rutile titanium(IV) oxide (P4_2/mnm), substitutional Fe impurity at the Ti site, net magnetization 4 μB (q = 0), 5 μB (q = -1) / hybrid DFT (HSE06) (remark: depends on the cell's size; from an extrapolated curve; such barriers missed their lab check, and real ones can be far lower) / Marcus barrier for electron capture in charge state 0 0.52 eV
sapphire (aluminium oxide), substitutional Sn impurity at the Al site, net magnetization 0 μB (q = +1), 1 μB (q = 0) / DD-r2SCAN (remark: one charge is never the lowest (negative U); such barriers missed their lab check, and real ones can be far lower) / Marcus barrier for electron capture in charge state +1 0.13 eV
HfZrO4 (hafnium zirconate) (Pc), substitutional Cr impurity at the Hf site, net magnetization 3 μB (q = -1), 4 μB (q = -2) / HISS (remark: such barriers missed their lab check, and real ones can be far lower) / Marcus barrier for electron capture in charge state -1 0.01 eV
bixbyite In2O3 (Ia-3), N on O's site next to interstitial H, net spin 0 μB at charge +2 and 1 μB at charge +1, in a metastable form at charge +2 / HISS (remark: one charge is never the lowest (negative U); a lower electronic state was found; one vibration describes it poorly; the host also self-traps holes; from an extrapolated curve; such barriers missed their lab check, and real ones can be far lower) / non-radiative hole-capture barrier by Marcus theory, starting from charge state +1 0.25 eV
diamond cubic Si (Fd-3m), In on Si's site next to Pt on Si's site, net spin 1 μB at charge 0 and 0 μB at charge -1 / DD-r2SCAN (remark: other motions may carry the capture; such barriers missed their lab check, and real ones can be far lower) / non-radiative hole-capture barrier by Marcus theory, starting from charge state -1 0.50 eV
molybdenite (molybdenum(IV) sulfide) (P6_3/mmc), substitutional N impurity at the S site, net magnetization 1 μB (q = 0), 0 μB (q = -1) / HISS (remark: such barriers missed their lab check, and real ones can be far lower) / non-radiative hole-capture barrier by Marcus theory, starting from charge state -1 0.31 eV
4H-carborundum, complex of a Si-site vacancy and a C antisite on the Si site, Si(h) and Si(k) sites, total magnetization 3 μ_B (q = -1) and 2 μ_B (q = -2) / HISS (remark: the spin is unsure; such barriers missed their lab check, and real ones can be far lower) / Marcus barrier for electron capture in charge state -1 0.19 eV
GaAs (gallium monoarsenide), complex of an As-site vacancy and a substitutional Se impurity at the As site, net magnetization 1 μB (q = +1), 0 μB (q = 0) / DFT (r2SCAN) (remark: one charge is never the lowest (negative U); other motions may carry the capture; one vibration describes it poorly; from an extrapolated curve; such barriers missed their lab check, and real ones can be far lower) / Marcus barrier for electron capture in charge state +1 0.13 eV